Simulation summary

lone Ru adatom on the Sn-alloyed Cu(111) surface, with Sn in 25% of top-layer sites by RPBE (remark: not checked against measurements; functionals disagree on its spin; the added element's arrangement is assumed) → hopping diffusion barrier in the easiest direction 0.416 eV, barrier for exchange with a surface atom 0.854 eV
single Pt adatom on a 1-ML pseudomorphic Pt film on W(110) by PBEsol (remark: not checked against measurements; the added element's arrangement is assumed) → hopping diffusion barrier in the easiest direction 0.445 eV
lone Cu adatom on two epitaxial Pt monolayers strained to the in-plane lattice of the underlying Ir(111) by r²SCAN+rVV10 (remark: not checked against measurements; the added element's arrangement is assumed) → hopping diffusion barrier in the easiest direction 0.164 eV
isolated Rh adatom on Rh(111) with 0.25 ML of In substituted into the surface layer by r²SCAN+rVV10 (remark: not checked against measurements; the slab's magnetism may be an artefact; the added element's arrangement is assumed) → hopping diffusion barrier in the easiest direction 0.643 eV
single N adatom on clean TiN(100) by r²SCAN+rVV10 (remark: this method missed its lab check on barriers; the program warned about an electronic state) → hopping diffusion barrier in the easiest direction 0.664 eV
one Ir atom adsorbed on the Mo(110) slab with an applied equibiaxial tensile strain of 3% by PBEsol (remark: not checked against measurements) → hopping diffusion barrier in the easiest direction 0.782 eV
single Ru adatom atop a coherently strained Co monolayer on Ru(0001) by r²SCAN+rVV10 (remark: not checked against measurements; a lower site may have been missed; the adatom is metastable, as it's lower once it enters or rearranges the surface; it's partly embedded in the top layer; the program warned about an electronic state; functionals disagree on its spin; the added element's arrangement is assumed) → hopping diffusion barrier in the easiest direction 0.451 eV
one adsorbed O atom on an Ag(111) substrate by r²SCAN+rVV10 (remark: this method missed its lab check on barriers) → hopping diffusion barrier in the easiest direction 0.330 eV
a single Mo adatom on two layers of pseudomorphic W on Ta(110) by r²SCAN+rVV10 (remark: not checked against measurements; the added element's arrangement is assumed) → hopping diffusion barrier in the easiest direction 0.838 eV
single Mo adatom on monolayer MoS2 under 1.5% of biaxial tension by HSE06//r²SCAN+rVV10 (remark: the same calculation in r2SCAN+rVV10 missed its lab check on barriers; the adatom is metastable, as it's lower once it enters or rearranges the surface; assumes that the spin changes freely along the path) → hopping diffusion barrier in the easiest direction 0.274 eV
a single Ir adatom on bare TaC(100) by rev-vdW-DF2 (remark: the same calculation in r2SCAN+rVV10 missed its lab check on barriers) → hopping diffusion barrier in the easiest direction 0.569 eV
individual molybdenum atom on otherwise adsorbate-free W₂N(001) with a tetragonal β-Mo₂N-type lattice by RPBE (remark: the same calculation in r2SCAN+rVV10 missed its lab check on barriers; the adatom is metastable, as it's lower once it enters or rearranges the surface; the surface is metastable, as it has a lower form) → hopping diffusion barrier in the easiest direction 0.953 eV
lone Mo adatom on the Zn-alloyed Co(0001) surface, with Zn in 25% of top-layer sites by RPBE (remark: not checked against measurements; the added element's arrangement is assumed) → hopping diffusion barrier in the easiest direction 1.121 eV, barrier for exchange with a surface atom 1.382 eV
single Ru adatom on bare C54-TiSi2(001) by r²SCAN+rVV10 (remark: this method missed its lab check on barriers; the adatom is metastable, as it's lower once it enters or rearranges the surface; it may sink or react before it hops; probably depends on the cell's size; the thin slab distorts; the surface is metastable, as it has a lower form) → hopping diffusion barrier in the easiest direction 0.499 eV, hopping diffusion barrier in the second easiest direction 0.536 eV
Cu/H/Ge(100)-(2×1) (single Cu adatom, one H per dimer atom) by r²SCAN+rVV10 (remark: this method missed its lab check on barriers; the adatom is metastable, as it's lower once it enters or rearranges the surface) → hopping diffusion barrier in the easiest direction 0.135 eV, hopping diffusion barrier in the second easiest direction 0.375 eV
a single Ag adatom on Al(111) by PBEsol (remark: the same calculation in r2SCAN+rVV10 missed its lab check on barriers) → hopping diffusion barrier in the easiest direction 0.067 eV
single Rh adatom on clean TiC(100) by rev-vdW-DF2 (remark: the same calculation in r2SCAN+rVV10 missed its lab check on barriers) → hopping diffusion barrier in the easiest direction 0.213 eV